First-principles data

At the RPBE ΔSCF on r2SCAN+rVV10 geometries level, a Cl atom (in Cl2P; bonded to P, and to Ni of the surface) of reacted PCl3 (split into Cl2P (on Ni and Si) and Cl (on Si)) on bare NiSi(010), in the setting Pnma, whose b is the shortest axis (coverage 0.89 per nm²) (remark: its lab check passed, but had no case like this; the thin slab distorts; the surface is metastable, as it has a lower form; other products may be lower) shows a Cl 2p3/2 core-electron binding energy (CEBE) from EF on a scale anchored to one measured line of 199.36 eV.
According to PBEsol ΔSCF on r2SCAN+rVV10 geometries, a Cl atom (in CH3Cl2Si; bonded to Si) of reacted SiMeCl3 (split into CH3Cl2Si (on Al and O) and Cl (on Al)) on bare α-Al2O3(0001) (coverage 0.73 per nm²) (remark: its lab check passed, but had no case like this; other products may be lower) has a Cl 2p3/2 core ionization energy (relative to the vacuum level of the surface with no adsorbate, calibrated using one experimental peak) of 204.92 eV.
At the PBEsol ΔSCF on r2SCAN+rVV10 geometries level, a Cl atom (in Cl3MoO; bonded to Mo, and to 2 Ru of the surface; one of 2 alike) of the adsorbed product of the step MoOCl4 → MoOCl3* + Cl* on bare Ru(0001) slab (θ = 0.99 nm⁻²) (remark: its lab check passed, but had no case like this; the product may have lower forms) shows a Cl 2p3/2 core-electron binding energy (CEBE) from EF on a scale anchored to one measured line of 198.77 eV.
According to HSE06 ΔSCF on r2SCAN+rVV10 geometries, a Cl atom (bonded to Al, and to Zn of the surface) of intact adsorbed AlCl3 on bare, unpassivated amorphous InGaZnO4 (θ = 0.86 nm⁻²) (remark: its lab check passed, but had no case like this; one small patch, and a learned potential made the glass) has a Cl 2p3/2 core ionization energy (relative to the vacuum level of the surface with no adsorbate, calibrated using one experimental peak) of 204.60 eV.
According to PBEsol ΔSCF on r2SCAN+rVV10 geometries, a Cl atom (bonded to Si and Co of the surface) of reacted BCl3 (split into BCl2 (on Co and Si) and Cl (on Co and Si)) on adsorbate-free CoSi2(111) cut to expose an intact Si-Co-Si sandwich layer (θ = 0.91 nm⁻²) (remark: its lab check passed, but had no case like this; other products may be lower) has a Cl 2p3/2 core-electron binding energy (CEBE) from EF on a scale anchored to one measured line of 198.85 eV.
According to PBEsol ΔSCF on r2SCAN+rVV10 geometries, a Cl atom (bonded to Hf; one of 3 alike) of intact adsorbed HfCl4 on fluorinated m-HfO2(-111) at a coverage of 18.3 F atoms nm⁻² (θ = 0.76 nm⁻²) (remark: its lab check passed, but had no case like this; the surface is metastable, as it has a lower form; partly dissociated, with a bond stretched by over 18%; a bond of the surface opens) has a Cl 2p3/2 core ionization energy (relative to the vacuum level of the surface with no adsorbate, calibrated using one experimental peak) of 204.81 eV.
According to r2SCAN ΔSCF on r2SCAN+rVV10 geometries, a Cl atom (bonded to 3 Co of the surface) of reacted HCl (split into Cl (on Co) and H (on Co)) on bare Co(0001) slab (θ = 1.19 nm⁻²) (remark: other products may be lower) has a Cl 2p3/2 core-electron binding energy (CEBE) from EF on a scale anchored to one measured line of 198.68 eV.
According to PBEsol ΔSCF on r2SCAN+rVV10 geometries, a Cl atom (bonded to Al and 2 Ru of the surface; one of 2 alike) of reacted GaCl3 (split into ClGa (on Ru) and 2 × Cl (on Al and Ru)) on clean RuAl(110) (θ = 1.00 nm⁻²) (remark: its lab check passed, but had no case like this; other products may be lower) has a Cl 2p3/2 core-electron binding energy (CEBE) from EF on a scale anchored to one measured line of 198.98 eV.
According to RPBE ΔSCF on r2SCAN+rVV10 geometries, a Cl atom (bonded to Al of the surface; Cl-surface Al 2.18 Å) of the adsorbed product of the step MoO2Cl* → MoO2* + Cl* (earlier: MoO2Cl2 dissociates at its bond to Cl) on bare Al(111) (coverage 0.91 per nm²) (remark: its lab check passed, but had no case like this; the product may have lower forms) has a Cl 2p3/2 core-electron binding energy (CEBE) from EF on a scale anchored to one measured line of 198.11 eV.
According to HSE06 ΔSCF on r2SCAN+rVV10 geometries, a surface Cl atom (bonded to In of the adsorbate; 2.9 Å above the adsorbate-free surface's top heavy atom) beside reacted InMe3 (split into C2H6ClIn (with Cl from the slab, with no bond to the surface) and CH3 (on Si)) on Si(111), with one Cl on each top Si atom (coverage 0.87 per nm²) (remark: its lab check passed, but had no case like this; other products may be lower) has a Cl 2p3/2 core ionization energy (relative to the vacuum level of the surface with no adsorbate, calibrated using one experimental peak) of 203.07 eV.
According to PBEsol ΔSCF on r2SCAN+rVV10 geometries, a Cl atom (bonded to 3 Cu of the surface) of the adsorbed product of the step HfCl4 → HfCl3* + Cl* on bare Cu(111) (coverage 1.14 per nm²) (remark: its lab check passed, but had no case like this; the product may have lower forms) has a Cl 2p3/2 core-electron binding energy (CEBE) from EF on a scale anchored to one measured line of 198.39 eV.
According to r2SCAN ΔSCF on r2SCAN+rVV10 geometries, a Cl atom (in C2H6AlCl; bonded to Al, and to Ti of the surface) of reacted AlMe2Cl (inserted into a surface bond) on clean C54-TiSi2(001) slab (θ = 0.64 nm⁻²) (remark: its lab check passed, but had no case like this; the thin slab distorts; the surface is metastable, as it has a lower form; other products may be lower) has a Cl 2p3/2 core-electron binding energy (CEBE) from EF on a scale anchored to one measured line of 199.17 eV.
According to r2SCAN ΔSCF on r2SCAN+rVV10 geometries, a Cl atom (in Cl3Si; bonded to Si; one of 2 alike) of reacted Si2Cl6 (split into Cl2Si (on Ir and O), Cl3OSi (with O from the slab, on Ir) and Cl (on Ir)) on Ir(111)-(2×2)-O (θ = 1/4, fcc sites) (θ = 0.98 nm⁻²) (remark: its lab check passed, but had no case like this; other products may be lower; a charge-transfer final state, so the main line may lie higher) has a Cl 2p3/2 core-electron binding energy (CEBE) from EF on a scale anchored to one measured line of 200.02 eV.
According to r2SCAN ΔSCF on r2SCAN+rVV10 geometries, a Cl atom (in C3H7Cl2Si; bonded to Si; one of 2 alike) of the adsorbed product of the step O-H* + Si(nPr)Cl3 → O-Si(nPr)Cl2* + HCl on amorphous SiO2 surface with OH at an areal density of 4.1 nm⁻² (θ = 0.69 nm⁻²) (remark: its lab check passed, but had no case like this; one small patch, and a learned potential made the glass; the surface is metastable, as it has a lower form; the product may have lower forms) has a Cl 2p3/2 core ionization energy (relative to the vacuum level of the surface with no adsorbate, calibrated using one experimental peak) of 205.78 eV.
At the r2SCAN ΔSCF on r2SCAN+rVV10 geometries level, a Cl atom (in Cl3Hf; bonded to Hf; accepting an H bond from O; one of 3 alike) of the adsorbed product of the step O-H* + HfCl4 → O-HfCl3* + HCl on hydroxylated rutile SnO2(110), with 4.7 terminal OH and 4.7 bridging OH per nm² (coverage 0.78 per nm²) (remark: its lab check passed, but had no case like this; the product may have lower forms) shows a Cl 2p3/2 core ionization energy (relative to the vacuum level of the surface with no adsorbate, calibrated using one experimental peak) of 203.79 eV.
At the r2SCAN ΔSCF on r2SCAN+rVV10 geometries level, a Cl atom (bonded to Si, and to Ti of the surface; Cl-Si 2.12 Å, Cl-surface Ti 2.77 Å) of intact adsorbed Si(nPr)Cl3 on clean TiN(100) (θ = 0.86 nm⁻²) (remark: its lab check passed, but had no case like this; at best metastable, as a reacted form is lower; a bond of the surface opens) shows a Cl 2p3/2 core-electron binding energy (CEBE) from EF on a scale anchored to one measured line of 200.55 eV.
At the RPBE ΔSCF on r2SCAN+rVV10 geometries level, a Cl atom (in Cl4Nb; bonded to Nb) of reacted NbCl5 (split into Cl4Nb (on Rh) and Cl (on Rh)) on bare Rh(111) (coverage 1.01 per nm²) (remark: its lab check passed, but had no case like this; other products may be lower) shows a Cl 2p3/2 core-electron binding energy (CEBE) from EF on a scale anchored to one measured line of 198.05 eV.
At the r2SCAN ΔSCF on r2SCAN+rVV10 geometries level, a Cl atom (bonded to Ga, and to Al of the surface; one of 2 alike) of intact adsorbed GaCl3 on bare NiAl(110) (coverage 1.08 per nm²) (remark: its lab check passed, but had no case like this; at best metastable, as a reacted form is lower) shows a Cl 2p3/2 core-electron binding energy (CEBE) from EF on a scale anchored to one measured line of 198.48 eV.
At the HSE06 ΔSCF on r2SCAN+rVV10 geometries level, a Cl atom (no bond to the surface; accepting 3 H bonds from O) of reacted HfCl4 (split into Cl3Hf (on O) and Cl (with no bond to the surface)) on AlN(0001) with 0.75 ML OH and 0.25 ML H2O together capping every top Al atom (θ = 1.00 nm⁻²) (remark: its lab check passed, but had no case like this; the slab has an unscreened polarization field; the surface is metastable, as it has a lower form; the slab's own field lowers the top's lines by roughly 0.55 eV against the substrate's; other products may be lower) shows a Cl 2p3/2 core ionization energy (relative to the vacuum level of the surface with no adsorbate, calibrated using one experimental peak) of 202.06 eV.
At the HSE06 ΔSCF on r2SCAN+rVV10 geometries level, a Cl atom (bonded to Sn; one of 4 alike) of gaseous tin tetrachloride (SnCl4) (isolated molecule) shows an EB(Cl 2p3/2) (E_vac = 0, calibrated to one experimental line) of 206.28 eV and a Cl 2p3/2 binding energy shift relative to Cl bonded to H in gas-phase HCl of -1.11 eV.
According to PBEsol ΔSCF on r2SCAN+rVV10 geometries, a Cl atom (bonded to Si of the surface) of reacted HCl (split into Cl (on Si) and H (on Ge)) on bare Si0.5Ge0.5(100), with buckled dimers (p(2×2)) (coverage 0.82 per nm²) (remark: one random arrangement of the alloy; other products may be lower) has a Cl 2p3/2 core ionization energy (relative to the vacuum level of the surface with no adsorbate, calibrated using one experimental peak) of 203.83 eV.
At the PBEsol ΔSCF on r2SCAN+rVV10 geometries level, a Cl atom (bonded to 3 Mo of the surface; one of 2 alike) of the adsorbed product of the step MoCl4* → MoCl3* + Cl* (earlier: MoCl5 dissociates at its bond to Cl) on bare Mo(110) (coverage 0.89 per nm²) (remark: its lab check passed, but had no case like this; the product may have lower forms) shows a Cl 2p3/2 core-electron binding energy (CEBE) from EF on a scale anchored to one measured line of 199.37 eV.
At the RPBE ΔSCF on r2SCAN+rVV10 geometries level, a Cl atom (in Cl2Si; bonded to Si) of reacted Si2Cl6 (split into ClSi (on W), Cl2Si (on W) and 3 × Cl (on W)) on bare W(110) (coverage 0.88 per nm²) (remark: its lab check passed, but had no case like this; other products may be lower) shows a Cl 2p3/2 core-electron binding energy (CEBE) from EF on a scale anchored to one measured line of 198.89 eV.